La3Ge2Cl3 [C2/m, No. 12]
functional: r2SCAN+rVV10
volume: 25.5 Å³ per atom